Calculated properties

- Ag₂NaCl₃ (I4/mmm, no. 139), Br dopant on a Cl site (next to 5 Ag and 1 Na), 1/15 substitution: r²SCAN ΔE_sub 0.25 eV
- In₆P₅As (Pmm2, no. 25), Al dopant on an In site (site 4 of 4), 1/12 substitution: HSE06 (remark: doubtful: it includes the strain energy of another functional's geometry) ΔE_sub -0.65 eV
- Ag₂Ti (P6/mmm, no. 191), In dopant on an Ag site, 1/18 substitution: HSE06 (remark: doubtful: the cells may differ in a second way, such as a distortion that only some of them made, so their differences needn't come from the stated change) ΔE_sub -0.97 eV
- Hf3Zr2S9Se (P3m1), P substituting for S (site 7 of 9), 1 in 27: r2SCAN+rVV10 (remark: doubtful: it includes the strain energy of another functional's geometry) ΔE_sub 3.06 eV
- Sc₂Se₃ (R3̄m, no. 166), As dopant on a Se site (6-fold site), 1/21 substitution: r2SCAN+D3(BJ) ΔE_sub 2.05 eV
- InPtRh₂ (I4/mmm, no. 139), Zn dopant on an In site, 1/8 substitution: r2SCAN+rVV10+SOC (remark: doubtful: it includes the strain energy of another functional's geometry) ΔE_sub 0.28 eV
- Sc2HfN3 (P-3m1), C substituting for N (next to 3 Hf and 3 Sc), 1 in 12: HSE06 ΔE_sub 1.87 eV
- Cd3Hg2Te5 (Cm), Cl substituting for Te (next to 4 Cd), 1 in 15: vdW-DF2 (remark: doubtful: it includes the strain energy of another functional's geometry) ΔE_sub -0.72 eV